Computed values

AlMe3 adsorbed on amorphous SiO2 with 4.1 OH per nm², coverage 0.69 per nm², reacted: split into AlC2H6 (on O) and CH3 (on Si), 1 Al-C bond opened
functional: r²SCAN+rVV10
remark: this method missed its lab check; one small patch, and a learned potential made the glass; counts from the monomer, though the vapour can be largely dimers; the surface is metastable, as it has a lower form; other products may be lower
adsorption energy of the reacted state relative to the gas-phase molecule (negative if exothermic): -2.37 eV